Computed values

According to r2SCAN meta-GGA, Cu at the Σ5 (001) twist grain boundary in fcc Rh (1.38 solute atoms per nm²) (remark: this method missed its lab check) has a segregation energy at the most favorable segregation site, referenced to the lowest-energy bulk Rh site (negative means segregation is favorable) of -0.21 eV.

At the rev-vdW-DF2 level, surface-bound CH3CH2C on PtSi (011) in the b < a < c axis setting, Si-terminated (remark: this method missed its lab check; the surface itself rearranges) shows an energy of formation from CH4(g) and H2(g) of 3.00 eV.

At the HISS level, the Re_Si defect in c-elemental silicon (total magnetization (μB): 2 for q = +1, 1 for q = 0) (remark: such values missed their lab check) shows a luminescence band width at 0 K for capture of an electron by the defect with charge +1 of 0.12 eV and an emission bandwidth at 0 K for hole capture by a center of charge 0 of 0.12 eV.

According to LAK on r2SCAN geometries, an O atom (bonded to 2 In and 2 Zn at 1.97 to 2.19 Å) in amorphous InGaZnO4 cooled from the melt at 270 K/ps (sample 5, generated by quenching, no defect introduced) (remark: such values missed their lab check; a learned potential made the glass) has a ¹⁷O NMR quadrupolar coupling parameter C_Q of -1.84 MHz.